compound  symmetry  case  method  calculated band gap [eV]
orthorhombic Al2InN3  Immm, #71  on the lattice of Sc2InN3  LAK  1.94
monoclinic Ta3VO10  Pm, #6  -  DFT-r2SCAN  1.73
BiInSb4Te9  -  atomically thin sheet, -0.8% biaxial strain in its plane  HSE06@PBE  0.66
HfTa2C3  Immm  -1.5% biaxial strain in the (001) plane  LDA+SOC  0.00